Simulation summary

Ag_Zr substitutional defect in amorphous Cu50Zr50, mean over sites by r2SCAN (remark: not checked against measurements; a learned potential made the glass; only 1 site gave a value; sites were chosen for an easy hop of the host's atom) => solute–vacancy binding energy for an adjacent Zr vacancy (positive = attraction) -0.05 eV, hopping barrier to a neighbouring vacant Zr site 0.61 eV